Calculated properties

Si(111), with one Cl on each top Si atom, then modified (Cl replaced by F: 5.2 per nm²), recoil ejection of SiF from the surface, kick along the outward normal to the group SiF as a whole, which has 3 Si-Si bonds to the surface and whose Si lies 2.06 Å below the highest atom, 1.15 nm² cell at 0 K, one trajectory after a recoil of 7.684 eV by r2SCAN molecular dynamics → atomic-sphere magnetic moment of the SiF group at t = 113.58 fs 0.20 μ_B